When Fe2GeSi (P21) is calculated with r2SCAN, the density is 7.43 g/cm³, the energy above competing phases is 118 meV/atom, the cohesive energy is 4.52 eV/atom and the states at Fermi level is 0.38 per eV per atom.